Calculated properties

## BeCdSi2As4 in I-4, (110) surface
r2SCAN results
surface energy: 0.74 J/m²

## Ti₂Nb₄N₃Cl₄F₂ in C2/m, no. 12
r2SCAN+D4 results
remark: the magnetic order is undecided
net magnetic moment: 0.06 μB per atom

## Cd2OS in I-42d
the study of doping limits (r2SCAN, against HSE06's band edges) results
n-type doping limit below the conduction-band bottom: -1.93 eV
p-type doping limit above the valence-band top: 0.63 eV

## Sr₂Ca₄PbSiO₂ in I4/mmm, no. 139
r2SCAN results
volume: 23.3 Å³ per atom

## pyrochlore Lu2V2O7 in Fd-3m
r2SCAN results
density: 7.72 g/cm³
energy above competing phases: 45 meV/atom
cohesive energy: 6.66 eV/atom

## K4Cu2Te2S in P-1, Ni on Cu's site
r2SCAN, against HSE06's band edges results
defect's donor level, below the conduction-band bottom: 1.33 eV
defect's deepest level, from the nearer band edge: 0.52 eV
defect's classical barrier to capture: 0.79 eV
peak energy of the acceptor's emission: 1.01 eV

## MgCdS2 in Pna21, start: r²SCAN
G0W0 from r2SCAN results
least direct gap by G0W0 from r2SCAN: 3.91 eV
excess of the least direct gap over the band gap by G0W0 from r2SCAN: 0.00 eV

## Bi2GaZrVO9 in Cm, (010) surface
r2SCAN+rVV10 results
semilocal ionisation energy: 9.67 eV
semilocal electron affinity: 8.11 eV